Computed values

When the recoil ejection of Br from the surface of initially bare amorphous InGaZnO4, then modified (added HBr: 0.9 per nm²) (kick along the outward normal to the Br atom, which has 2 Br-Zn bonds to the surface and is outermost, 1.16 nm² cell at 0 K, one trajectory after a recoil of 4.507 eV) is calculated with r2SCAN molecular dynamics (remark: the fragment may still share charge with the slab where its flight was stopped; a learned potential made the glass), the kinetic energy of Br along the surface normal at t = 16.3 fs is 3.90 eV, the kinetic energy of Br along the surface normal at t = 34.3 fs is 2.91 eV, the kinetic energy of Br along the surface normal at t = 53.8 fs is 2.09 eV, the kinetic energy of Br along the surface normal at t = 77.8 fs is 1.44 eV and the kinetic energy of Br along the surface normal at t = 107.8 fs is 1.04 eV.